Simulation summary

Crystal & Space group & Case & Functional & Remark & Result \\
\hline
AgMnBr3 & C2/m & neutral Br vacancy (site 2 of 2), 30-atom cell & GGA-PBEsol & - & calculated maximum gap around the Fermi energy 0.750 eV; calculated gap between the highest occupied and lowest unoccupied levels 0.058 eV \\
Al2 C2 Cr1 V3 & P3m1 & (11-20)-oriented surface, 5.7 Å thin film & SevenNet-l3i5 (machine-learned potential) & - & surface energy 2.7 J/m^2 \\
Ti5Ga3 & I4/mcm & - & HSE & - & electronic DOS in a window of about ±0.4 eV centered on the Fermi energy 0.419 states/eV per atom; spin polarization near the Fermi level 12.33 %; max. atomic spin moment m_s 0.752 Bohr magnetons \\
Hf2Ni2Zn3 & C2/m & - & GGA-PBEsol & without LO-TO splitting & maximum zone-center phonon frequency (no LO-TO splitting) 263 cm⁻¹ \\
Pd3 Si4 Sr2 Zn1 & C222 & Pb_Si (site 3 of 3), sublattice concentration 1/12 & r2SCAN+SOC & doubtful: it includes the strain energy of another functional's geometry & ΔE_sub 0.1 eV \\
Al9 Pd2 Sr3 & Immm & - & r²SCAN & - & enthalpy of formation -0.4 eV per atom \\
Pb1 Se2 Sn1 & P-1 & neutral V_Pb (site 1 of 2), 24-atom host supercell, chemical potentials taken from the elemental phases & LDA & doubtful: it includes the strain energy of another functional's geometry & defect formation enthalpy ΔH_f 1.6 eV \\
C1 N2 Nb1 Ta2 & P3m1 & Mo_Nb, sublattice concentration 1/4 & HSE & - & electronic DOS in a window of about ±0.4 eV centered on the Fermi energy 0.307 states/eV per atom \\